DFT results

With r²SCAN on r²SCAN+rVV10 geometries, we obtain for an N atom (bonded to N and C, and to Ge of the surface) of intact adsorbed benzotriazole on bare Ge(100), with buckled dimers (p(2×2)) (coverage 0.78 per nm²) a N Bader charge (ground state) of -0.75 e.
Calculations on the band of the bend of OH bonded to Si (mixed with the Si-O stretch of OH bonded to Si; motion of the slab's own bonds; the lower in wavenumber of 2 such; 4 modes per cell) at the reacting site before the step O-MoOCl3* + H2O → O-MoOCl2(OH)* + HCl (earlier: MoOCl4 binds at O-H and loses Cl as HCl) on α-cristobalite SiO₂(101) with a single-silanol density of 4.9 nm⁻² (1.6 nm² cell) with PBEsol (remark: not checked against measurements; rough, from few k-points) yield a sum of the two in-plane components of the infrared intensity per cell of 490 km/mol.
With ωB97M-V//r²SCAN+rVV10, we obtain for HBr on P-dimer-terminated InP(100)-(2×2) with an H coverage of one per dimer (coverage 0.72 per nm², reacted: split into Br (on In) and H (on P), 1 Br-H bond opened) (remark: not checked against measurements; other products may be lower) an adsorption energy with surface reaction, referenced to the gas-phase molecule (exothermic negative) of -1.25 eV.
With r²SCAN + defect scattering theory, we obtain for the V_Al-Oᵢ complex in Al₃Zr [I4/mmm, #139] (vacancy on the 4d Al site, D023 structure) (remark: not checked against measurements) a direction-averaged residual resistivity per atomic percent in the dilute limit of 31.3 μΩ cm per at.%, a Δρ_0,a/c in the dilute limit of 18.1 μΩ cm per at.% and a dilute-limit defect resistivity per at.% for current along c of 57.8 μΩ cm per at.%.
Calculations on mode I cleavage on (111) in MgO [Fm3̄m, #225] (cut between atomic planes 1.21 Å apart, with O outermost on one side and Mg on the other) with r2SCAN (remark: may depend on the slab's thickness) yield a maximum atomic moment m_max in the large-separation limit of rigid cleavage of 0.86 μ_B.
With r2SCAN, we obtain for the C-O pair (interstitial C and interstitial O) in Rh [Fm-3m] (108-site supercell, 3.33 Å apart, sharing 1 host neighbour, C beside 6 Rh, O beside 4 Rh) (remark: not checked against measurements; may not be converged with the cell's size) a binding energy of the complex (positive if association is favoured) of -0.160 eV.
Calculations on the B_Si-B_Si complex in 3C-SiC [F4̄3m, #216] (3C polytype, charge -1, spin 1/2, about Cs symmetry, nucleus: Si with 4 C at 1.88 to 1.90 Å, 4.92 Å from the atom with the most spin, mean of 2 alike) with DD-PBE0 on HSE06 geometries (remark: the isotropic part lacks core polarization) yield a Si-29 contact hyperfine constant of -9.98 MHz and an A_dip(²⁹Si) (A∥ = A_iso + 2A_dip) of -2.24 MHz.
Calculations on the reaction CH3NHC* → CH2NHC* + H* on Co/Si-terminated CoSi2(110) with harmonic transition-state theory on optB88-vdW//rev-vdW-DF2 (remark: the same calculation in rev-vdW-DF2 missed its lab check on barriers) yield a log10 of the forward rate constant in s⁻¹ at 200 °C of 0.2, a log10 of the forward rate constant in s⁻¹ at 300 °C of 2.3, a log10 of the forward rate constant in s⁻¹ at 400 °C of 3.7 and a lg(k_rev/s⁻¹) at 300 °C, site-normalised, unit coverages of 5.3.
With HSE06, we obtain for the V_Ga-Zr_Ga complex in beta-Ga₂O₃ [C2/m, #12] (on the Ga site with 4 O neighbours at a mean 1.84 Å and the Ga site with 6 O neighbours at a mean 2.00 Å, net spin 1 μB at charge -1 and 0 μB at charge -2, in a metastable form at charge -1 and -2) (remark: one charge is never the lowest (negative U)) a ΔQ in the one-dimensional configuration coordinate diagram (-1/-2) of 2.42 amu^½ Å and a largest atomic displacement between the -1 and -2 charge states of 0.17 Å.
With rev-vdW-DF2//r²SCAN+rVV10, we obtain for SiMe3(NMe2) adsorbed on fluorinated rutile SnO2(110), with 4.7 terminal F and 4.7 bridging F per nm² (coverage 0.78 per nm², reacted: its Si on 2 F, rearranged, and in the adsorbate 1 Si-C bond opened and 1 C-N bond formed) (remark: not checked against measurements; electrons probably enter the slab's conduction band, so it's sensitive to the cell and method; depends on the slab's thickness; other products may be lower) an adsorption energy with surface reaction, referenced to the gas-phase molecule (exothermic negative) of -3.12 eV.
Calculations on a surface Al atom (bonded to 5 O; 1.7 Å below the adsorbate-free surface's top heavy atom) beside the adsorbed product of the step WF5* → WF4* + F* (earlier: WF6 dissociates at its bond to F) on bare, unpassivated (0001) surface of the α polymorph of Al₂O₃ (coverage 0.73 per nm²) with PBEsol ΔSCF on r²SCAN+rVV10 geometries (remark: its lab check passed, but had no case like this; its calibration, in a metal, may not carry over; the product may have lower forms) yield an Al 2p3/2 core-level binding energy (CLBE, from the surface's pre-adsorption vacuum level, aligned to one measured peak) of 79.31 eV.
With rev-vdW-DF2, we obtain for the reaction N2O* → N2* + O* on Ru(0001) precovered with 1.3 dmpd per nm² (1.59 nm² cell, dmpd: 2,4-dimethylpentadienyl) (remark: not checked against measurements) an energy change of the surface reaction, each species adsorbed on its own of -2.53 eV.
With HSE06 (relaxed in HSE06), we obtain for self-trapped holes (a peroxide at charge +2) in amorphous InGaZnO4 (cooled at 3 K/ps) (on atoms within a few Å of an O site at the top of the valence band, originally bonded to Ga at 1.86 Å, Zn at 2.01 Å, Ga at 2.08 Å, Zn at 2.16 Å) (remark: a learned potential made the glass; not checked against measurements, and a related check on crystals missed; one site in one model; includes a lasting rearrangement of the glass) an effective electron–electron correlation energy U of -0.69 eV.
With harmonic transition-state theory on RPBE//rev-vdW-DF2, we obtain for the hydrogen-transfer step H₂O₂* + Me-amd* → OOH* + HMe-amd* over Co(0001) (HMe-amd: N,N'-dimethylacetamidine, Me-amd: N,N'-dimethylacetamidinate) (remark: a reactant or product has no intact minimum) a log10 of the forward reaction rate per site in s⁻¹ at unit coverages and 200 °C of 7.8, a log10 of the forward reaction rate per site in s⁻¹ at unit coverages and 300 °C of 8.4 and a log10 of the forward reaction rate per site in s⁻¹ at unit coverages and 400 °C of 8.9.
Calculations on a Si atom (bonded to 4 O at 1.60 to 1.64 Å; 3.1 Å from the defect's centre; 4.9 Å into the amorphous SiO2 from the interface) at an O vacancy (charge +2; 3.1 Å into the amorphous SiO2 from the interface) in a stack of a-Al₂O₃ on a-SiO₂ with PBEsol ΔSCF on HSE06 geometries (remark: atoms' shifts narrowly missed their lab check; one small model of the interface; atoms move off their sites; the frozen core made Si's shifts 12% too large in test molecules) yield a core-hole screening contribution to the Si 2p shift with respect to the same atom in the absence of the defect of -0.03 eV.
With r²SCAN+rVV10, we obtain for the reaction Ta-O + H2S → Ta-SH + H-O of one molecule with one Ta-O bond in amorphous Ta2O5 (at one 1.84 Å bond picked for a low transition state, with the attacked Ta bonded to 6 O, and the leaving O to 2 Ta at an angle of 141° to the bond, before the molecule comes) (remark: a learned potential made the glass) an attacked-Ta Bader charge of 2.98 e and a partial charge (Bader) on the leaving O of -1.14 e.
Calculations on a C atom (bonded to O and Co, and to N of the surface; one of 2 alike) of intact adsorbed CoCp(CO)2 on bare β-Si₃N₄ (0001) surface (coverage 0.67 per nm²) with HSE06 ΔSCF on r²SCAN+rVV10 geometries (remark: its lab check passed, but had no case like this; the surface is metastable, as it has a lower form; less sure, as electrons probably drifted into a level that the hole pulls down) yield a C 1s core-level binding energy (CLBE, from the surface's pre-adsorption vacuum level, aligned to one measured peak) of 293.12 eV.
With PBEsol ΔSCF on r²SCAN+rVV10 geometries, we obtain for a Xe atom (bonded to 2 F) of intact adsorbed XeF2 on bare monoclinic HfO2(001) (coverage 0.95 per nm²) (remark: its lab check passed, but had no case like this; the surface is metastable, as it has a lower form; at best metastable, as a reacted form is lower; less sure, as electrons probably drifted into a level that the hole pulls down) a Xe 3d5/2 core-level binding energy (CLBE, from the surface's pre-adsorption vacuum level, aligned to one measured peak) of 677.70 eV.
With r2SCAN, we obtain for vacancy-mediated Ca diffusion in Ta [Im3̄m, #229] (on Ta's site, paired with a vacancy of Ta) a Q_Bader(Ca), lowest-energy state of 1.10 e, a magnetic moment of Ca in the lowest-energy state of 0 μ_B, a ΔV_rel (ground state) of 0.0 Å³ and a d_min(Ca-Ta) in the lowest-energy configuration of 2.90 Å.
Calculations on In/P co-substituted anatase TiO₂ with 1 In and 1 P on the Ti sublattice per 16 f.u. (lowest arrangement found, stress-free, space group Pm, the ideal anatase cell's axes a ≤ b, single domain at 0 K and fixed strain) with LDA (remark: the same calculation in r2SCAN+rVV10 missed its lab check; the cell is polar, so this may be a frozen ferroelectric's response) yield an isotropic average of the static dielectric tensor of 61.3, an ε_s along a of 59.4, a zero-frequency dielectric constant for E ∥ b of 102 and a static relative permittivity along the c axis of 22.2.
With r2SCAN, we obtain for an In atom (with a share of the trapped electrons; neighbours O at 2.15, 2.15, 2.21, 2.26 and 2.29 Å; nearest metal Ga at 3.02 Å; 2.08 Å from the defect) at an O vacancy (charge 0; the missing O was bonded to 4 In; nearest metals In at 1.8 Å, In at 2.1 Å, In at 2.4 Å, In at 2.6 Å and In at 3.8 Å) in In-Ga-Zn oxide (amorphous, 3:1:1 metal atomic ratio) (remark: such values missed their lab check, which had only other elements; a learned potential made the glass) a quadrupole coupling constant C_Q of ¹¹⁵In of 116 MHz and a η_Q of 0.34.
Calculations on CoH(PF₃)₄* → CoH(PF₃)₃* + PF₃* on the (100) face of CoSi, Co/Si-terminated, with 6.4 Cl nm⁻² preadsorbed (1.56 nm² cell) with r²SCAN+rVV10//rev-vdW-DF2 (remark: the same calculation in rev-vdW-DF2 missed its lab check on clean surfaces' barriers; the energy of spin polarization is rev-vdW-DF2's; the slab's lower magnetic state isn't used) yield a forward barrier E_a,fwd, referenced to the adsorbed reactant of 1.45 eV and an apparent activation barrier, referenced to the gas-phase reactant of 0.85 eV.
Calculations on a single Co adatom on Si(100)-(2×1):Cl (1 Cl per Si dimer atom) with transition-state theory on rev-vdW-DF2 with r²SCAN+rVV10's prefactor (remark: the same calculation in r2SCAN+rVV10 missed its lab check on barriers; it lies within the top layers, so is no ordinary adatom; the saddle lies beneath the surface; functionals disagree on its spin) yield a site-to-site jump frequency per path along the easiest direction at 25 °C of 7.7e-07 s⁻¹, a site-to-site jump frequency per path along the easiest direction at 100 °C of 0.0045 s⁻¹, a site-to-site jump frequency per path along the easiest direction at 250 °C of 90 s⁻¹ and a site-to-site jump frequency per path along the easiest direction at 400 °C of 22000 s⁻¹.
With r2SCAN, we obtain for zinc blende Zn0.67Mg0.33O with Y on 12.5% of the cation sites and compensating vacancies on 6.25% of the cation sites (stress-free, one quasi-random Zn23Mg16Y6O48 cell) (remark: not checked against measurements) a ΔE relative to wurtzite of 32.4 meV per formula unit.